Computed values

1. Sc2InN3 (Immm), at 15 GPa: HSE06 hybrid DFT computed direct band gap 2.904 eV
2. SeS2 (P1): HSEsol computed direct band gap 3.180 eV
3. CdZn2S3 (P31m): DFT-LDA computed direct band gap 1.398 eV
4. GaTaSe4 (P2/c), using the InTaSe4 cell parameters: HSEsol computed direct band gap 0.957 eV
5. Sr2MgBi2 (Cmc21): HSE06 hybrid DFT computed direct band gap 0.991 eV
6. Ge4RuP4 (P1), (001) plane strained biaxially by +1.5%: r2SCAN meta-GGA computed direct band gap 1.373 eV
7. 2H-YCuO2, (10-10) plane strained biaxially by -0.8%: PBE0 computed direct band gap 4.833 eV
8. RbAuH2I4 (I222): HISS computed direct band gap 3.725 eV, reciprocal of the direction-averaged inverse hole effective mass 1.005 m_e
9. RbAu3Si (R3m): HISS computed direct band gap 0.274 eV
10. BaCu2O2 (I41/amd), +2.25% shear strain between [001] and [100]: DSH+SOC computed direct band gap 3.393 eV
11. ordered ZnS0.8Se0.2 (R3m): mTASK computed direct band gap 3.474 eV
12. KLiCdTe2 (I-4m2): HSE06 hybrid DFT computed direct band gap 2.194 eV, reciprocal of the direction-averaged inverse hole effective mass 0.610 m_e